Calculated properties

Within vdW-DF3-opt2, Ge1 Ni3 Te2 (space group P6$_3$/mmc) is found to have a calculated energy band gap of 0.00 eV. WGa8 (space group I4/mmm) was studied in SG4, where its calculated energy band gap equals 0.00 eV.